First-principles data

We ran DD-RSH-CAM on a substitutional As impurity at the Se site in MgZnSe2 (space group P-4m2) (an ordered alloy) and found that its nearest-neighbour distance dNN of As (neighbour: Zn), charge 0 is 2.44 Å and its arsenic displacement from the lattice site in the 0 charge state is 0.14 Å.